DFT results

amorphous SiCN:H with a hydrogen content of 39 at.% (simulation cell Si₃₆N₂₂C₂₈H₅₄), reaction Si-CH3 + HCl → Si-Cl + CH4 of one molecule with one Si-CH3 bond, at one 1.87 Å bond picked as typical, with the attacked Si bonded to 1 H and 3 C, and the leaving C to 3 H and 1 Si at angles of 105°, 113° and 114° to the bond, at the transition state by r²SCAN+rVV10 (remark: the glass is a bond-switching model; the highest of 2 saddles; a higher saddle may lie on the way) → imag. freq. (rest of host fixed) 327 cm^-1, Si–C distance for the scissile bond (attacked to departing atom) 2.14 Å, r(Si_attacked–Cl_molecule) 3.86 Å, separation between the incoming molecule's Cl and the transferred H 1.92 Å, distance d(C–H) between the leaving and transferred atoms 1.21 Å